First-principles data

a substrate-free film of 8 cation planes cut parallel to (100) from a halite-type AlN crystal (Fm-3m) (2×2 supercell, 2 H2O adsorbed on each surface per 32 Å² cell) was studied in r²SCAN on r²SCAN+rVV10 geometries (remark: not checked against measurements; it may have no barrier to the lower form; sensitive to the arrangement of H; only metastable), where its magnitude of the vacuum-level step across the film equals 0.00 eV.

Pt on Ga's site in zinc-blende GaAs (space group F-43m) (in its lowest form at each charge) was studied in DFT-HSE06 (remark: the spin is unsure), where its acceptor ionization energy (0/-1) equals 0.70 eV, its pressure coefficient of ε(0/-1) − EV equals -2 meV/GPa and its shift per unit pressure of the (0/-1) trap depth measured from the conduction band edge, EC − ET equals 119 meV/GPa.

The band of the C-H stretch of CH3 bonded to N (the higher in wavenumber of 2 such; 2 modes per cell) at the reacting site after the step SiMe3(NMe2) → SiMe3* + NMe2* on bare Ge(100), with buckled dimers (p(2×2)) (1.3 nm² cell) was studied in rev-vdW-DF2 (remark: not checked against measurements; the product may have lower forms), where its infrared intensity per cell for polarization perpendicular to the surface equals 39 km/mol.

A periodically ordered alloy containing 1 Ti_Mo per 16 Mo lattice sites in molybdenum (space group Im-3m) (charge-neutral Mo15Ti cell with Pm-3m symmetry, uniaxial tensile loading along [100], all other stress components relaxed to zero) was studied in DFT-r2SCAN, where its dilatation at 1% applied strain in tension equals 0.5 %, its dilatation at 2.5% applied strain in tension equals 1.2 %, its dilatation at 5% applied strain in tension equals 2.4 %, its dilatation at 7.5% applied strain in tension equals 3.6 %, its dilatation at 10% applied strain in tension equals 4.7 % and its dilatation at 12.5% applied strain in tension equals 5.4 %.

Cleavage along the (311) plane of carbon (space group Fd-3m) (bulk interplanar distance at the cut d = 0.80 Å) was studied in DFT-r2SCAN, where its decohesion energy without relaxation at a separation of 1.05 Å beyond the equilibrium interplanar spacing equals 13.696 J/m^2, its decohesion energy without relaxation at a separation of 1.4 Å beyond the equilibrium interplanar spacing equals 15.329 J/m^2, its decohesion energy without relaxation at a separation of 1.9 Å beyond the equilibrium interplanar spacing equals 15.689 J/m^2, its decohesion energy without relaxation at a separation of 2.6 Å beyond the equilibrium interplanar spacing equals 15.659 J/m^2, its decohesion energy without relaxation at a separation of 3.6 Å beyond the equilibrium interplanar spacing equals 15.688 J/m^2 and its energy per unit area to pull the two halves far apart without relaxation equals 15.690 J/m^2.

Within r²SCAN with semicore states, a Zn atom (bonded to 4 O at 1.90 to 2.17 Å) in amorphous gallium-zinc oxide (1:2 Ga:Zn) (pristine, quenched model 5) (remark: such values missed their lab check; a learned potential made the glass) is found to have a ⁶⁷Zn C_Q of -28.7 MHz.

A H interstitial defect paired with a P-for-C substitution (H_i–P_C) in 4H-carborundum (quasi-cubic (k) C site, total magnetic moment 1 μB for q = +1 and 0 μB for q = 0, metastable configuration for q = +1) was studied in DFT-r2SCAN (remark: one charge is never the lowest (negative U); such values missed their lab check), where its spectral width of the emission at T = 0 K (e⁻ capture, initial q = +1) equals 0.52 eV.

the aqueous conversion of [Fe(C2H7O7P2)(H2O)5]⁺ (octahedral, quintet, ligand bound by 1 phosphoryl O, protonated at alcohol O and phosphoryl O ×3) to [Fe(C2H7O7P2)(H2O)4]⁺ (octahedral, quintet, ligand bound by 2 phosphoryl O, protonated at alcohol O and phosphoryl O ×3) (balanced by liquid water; ligand, in any protonation state: 1-hydroxyethane-1,1-diphosphonate) was studied in LC-ωPBE-D3(BJ)/SMD//B3LYP-D4 with no outer waters (remark: not checked against measurements), where its standard Gibbs energy change at 25 °C equals -12.3 kJ/mol.

Within HSE06 ΔSCF on r²SCAN+rVV10 geometries, a C atom (in C2H5Cl2HfO2; bonded to 2 H, O and C; one of 2 alike) of the adsorbed product of the step O-HfCl3* + glycol → O-HfCl2(OCH2CH2OH)* + HCl (earlier: HfCl4 binds at O-H and loses Cl as HCl) on α-cristobalite SiO2 (101) with silanol number αOH = 4.9 nm⁻² (single silanols) (at a coverage of 0.61/nm²) (remark: not checked against measurements; the product may have lower forms) is found to have a core-level C 1s binding-energy shift (relative to C bonded to 2 H, O and C in gaseous glycol, a mean over 2 such atoms) of 0.16 eV.

The band of the antisymmetric deformation of CH3 bonded to N (the higher in wavenumber of 2 such; 2 modes per cell) at the reacting site after the step SiMe3* → SiMe2* + Me* (earlier: SiMe3(NMe2) dissociates at its bond to NMe2) on bare iridium (111) substrate (1.0 nm² supercell) was studied in rev-vdW-DF2 (remark: not checked against measurements; the product may have lower forms), where its infrared intensity per cell for polarization perpendicular to the surface equals 3.6 km/mol.

Within harmonic transition-state theory on r²SCAN+rVV10//rev-vdW-DF2, SiH3N(CH3)2* → N(CH3)2* + SiH3* on silicon-terminated tetragonal WSi2(112) with 6.4 preadsorbed Br/nm² (1.24 nm² surface supercell) (remark: the same calculation in rev-vdW-DF2 missed its lab check on clean surfaces' barriers; the layer has a lower arrangement that the search missed; the surface itself rearranges; may be too fast, as any rise to the separated fragments isn't counted) is found to have a log10 of the reactive sticking probability at 300 °C, assuming no blocking by the layer of -18.6.

Rh(cyclo[CCHCHCHCH])(CH2CHCHCH2) adsorbed on Rh(100) was studied in rev-vdW-DF2 (remark: this method missed its lab check; an adsorbate's ring lies on the surface, and has nearly left its metal), where its formation energy relative to Rh(s), CH4(g) and H2(g) equals 6.79 eV.

Zn on Al's site near the interface of amorphous Al2O3 on amorphous InGa3Zn2O8 (1.5 Å into the amorphous Al2O3 from interface 1, at a site bonded to 4 O) was studied in DFT-HSE06 (remark: one site in one model; shallow levels aren't counted), where its stable charge state at the a-InGa3Zn2O8 VBM equals 0.00 e and its defect charge state with the Fermi level at the conduction band edge of amorphous InGa3Zn2O8 equals -1 e.

atomic Al adsorbed on Al-terminated Al3Ti(110) precovered with 5.7 Al(CH3) per nm² (1.4 nm² surface supercell) was studied in rev-vdW-DF2 (remark: this method missed its lab check on clean surfaces; the layer rearranges into a lower form than its reference; the search may have missed a lower arrangement of the layer), where its ΔE_form vs. Al(s) equals -0.19 eV and its adsorption energy difference from the bare surface (positive if weaker) equals -0.21 eV.

Within ωB97M-V/SMD//B3LYP-D4, SiGe oxide etching by acid hydrolysis with H3O⁺(aq) (cluster Ge(OH)F2-OSiH3, Ge-O bond broken) (3 added explicit waters, c(etchant) = 1 mol/L, along the associative path) (remark: this method missed its lab check; probably too high, as the hydronium must stay beside the bond) is found to have a third-intermediate (adduct) electronic energy relative to the reactants at infinite separation of -41.1 kJ/mol, a ΔE_elec of TS4 (Ge–O cleavage) vs. separated reactants of -23.2 kJ/mol and an electronic energy ΔE of the product complex referenced to the free reactants of -42.0 kJ/mol.

Within harmonic transition-state theory on r²SCAN+rVV10//rev-vdW-DF2, the surface reaction Ru(CO)5(a) → Ru(CO)4(a) + CO(a) on Al-terminated RuAl(100) with H preadsorbed at 16.1 atoms nm⁻² (1.61 nm² surface supercell) (remark: the same calculation in rev-vdW-DF2 missed its lab check on clean surfaces' barriers; may be too fast, as any rise to the separated fragments isn't counted) is found to have a log₁₀ of the forward rate constant kf (s⁻¹) at 200 °C of 1.7, a log₁₀ of the forward rate constant kf (s⁻¹) at 300 °C of 4.0 and a log₁₀ of the forward rate constant kf (s⁻¹) at 400 °C of 5.7.

the aqueous cleavage of the Ta-O bond of TaO(OH)2-OTaO(OH)2 (a cluster model of Ta2O5) by F⁻ (2 further explicit waters, etchant at 1 mol/L, a path on which the metal first binds the new group) was studied in ωB97M-V/SMD//B3LYP-D4 (remark: this method missed its lab check; includes the metal's uptake of water; the metal may hold too few waters; forms with a further bridge, which can be much lower, were left out), where its electronic energy of the entrance-channel complex relative to the separated-reactant asymptote equals -116.6 kJ/mol, its electronic energy of the Ta–F bond-forming first transition state with respect to the separated reactants equals -116.0 kJ/mol, its ΔE_elec (separated reactants → INT, bond intact, new metal-bound group other than H2O) equals -181.4 kJ/mol, its electronic energy change from the isolated reactants to transition state 2 (Ta-O bond dissociation) equals -131.6 kJ/mol and its electronic energy ΔE of the product complex referenced to the free reactants equals -130.2 kJ/mol.

Within PBEsol on rescaled r²SCAN geometries, one helium atom introduced into the amorphous WSi2 structure (not ZPE-corrected, mean across cells) (remark: not checked against measurements; a most stable site has a host atom moved to another place, and a lower one may have been missed; for H in metallic glasses such barriers are mostly above the measured ones; a learned potential made the glass) is found to have an Ea for diffusion of 2.43 eV.

A Mg-for-Al substitution paired with a C-for-O substitution (Mg_Al–C_O) in α-aluminium oxide (space group R-3c) (charge -1, spin 1, about C1 symmetry, nucleus: Al with 5 O at 1.85 to 1.99 Å and 1 C at 2.07 Å, 2.07 Å from the atom with the most spin) was studied in r²SCAN on HSE06 geometries, where its ²⁷Al CQ equals -3.73 MHz and its atomic spin population (Voronoi partitioning) equals 0.059 electrons.

Within r²SCAN+rVV10, elemental phosphorus(001) (space group Cmce) (black-phosphorus-type structure, axes a < c < b, 17.9 Å slab, relaxed in the 1×1 cell, cut between atomic planes 0.76 Å apart, for the outermost P atom) is found to have an atomic displacement along the outward surface normal from the bulk-truncated position of -0.30 Å, a magnitude of the lateral shift from the unrelaxed bulk position of 0.20 Å, a q_Bader of 0.05 e and a nearest-neighbor P-P distance of 2.136 Å.

Within rev-vdW-DF2, Si3H8* → SiH3SiH2SiH2* + H* on Ni/Si-terminated NiSi(111) with 0.6 iPr-dad per nm² (1.54 nm² cell, iPr-dad: 1,4-diisopropyl-1,4-diazabutadiene) (remark: this method missed its lab check on clean surfaces' barriers; getting through the layer probably has a higher barrier; no saddle, as the path falls straight to the products; the top lies below the separated reactants or products) is found to have a peak energy of the proposed pathway relative to the adsorbed products at infinite separation of 1.22 eV and a maximum energy along the proposed reaction path, relative to the gas-phase reactant of -0.70 eV.

Within harmonic transition-state theory on rev-vdW-DF2, the dissociation of adsorbed HCOOH into adsorbed HCOO and H on Ru(10-15) with 1.8 preadsorbed ethylbenzene molecules per nm² (1.69 nm² cell, PhEt: ethylbenzene) (remark: this method missed its lab check on clean surfaces' barriers; an adsorbed state may be short-lived) is found to have a log₁₀ of the forward rate constant kf (s⁻¹) at 200 °C of 9.7, a log₁₀ of the forward rate constant kf (s⁻¹) at 300 °C of 10.2 and a log₁₀ of the forward rate constant kf (s⁻¹) at 400 °C of 10.6.

Within PBEsol on HSE06 geometries, a H interstitial defect paired with a Ta-for-Hf substitution (H_i–Ta_Hf) in monoclinic hafnium dioxide (space group P21/c) (charge +1, spin 1/2, about C1 symmetry, nucleus: Ta with 7 O at 2.06 to 2.19 Å and 1 H at 2.35 Å, part of the defect and with the most spin) (remark: this charge is never the stable one) is found to have an atomic spin population (Voronoi partitioning) of 0.571 electrons.

Within DFT-r2SCAN, an O atom (bonded to 4 In; 3.46 Å from the defect) at an O vacancy (charge +2; the missing O was bonded to 1 In and 3 Zn; nearest metals Zn at 1.6 Å, Zn at 2.2 Å, Zn at 2.2 Å, In at 3.2 Å and In at 3.3 Å) in amorphous indium-zinc oxide (1:2 In:Zn) (remark: such values missed their lab check; a learned potential made the glass; includes a lasting rearrangement of the glass) is found to have a ¹⁷O quadrupolar coupling constant C_Q of -3.55 MHz and a quadrupole asymmetry parameter η of 0.33.